Computed values

rev-vdW-DF2//r2SCAN+rVV10 predicts that Cl-covered Au(100) at a coverage of 17.8 Cl atoms/nm², starting from the clean surface (1.34 nm² surface cell) (remark: a lower structure may exist; a rebuilt layer, which a real surface needn't reach; r2SCAN+rVV10 missed its lab check on level shifts) has a work function of 7.00 eV and a change in work function from the unmodified surface of 1.70 eV. ωB97X-D3(BJ) predicts that gaseous W(CO)4(NCMe) (name: (acetonitrile)tetracarbonyltungsten) has a largest C-W-N angle of 131 degrees.